compound & functional & remark & segregation energy relative to the same defect in bulk NiAl (negative = favourable) [eV] \\
\hline
diffusion of the interstitial H along the Σ5 (310)[001] symmetric tilt grain boundary in CsCl-type NiAl & RPBE & not checked against measurements & -0.69 \\